Simulation summary

Crystal	Symmetry	System	Functional	Cell volume per atom [Å³ per atom]
CdZnSSe	P3m1, #156	+3% biaxial strain in the (11-20) plane	DFT (PBE)	25.8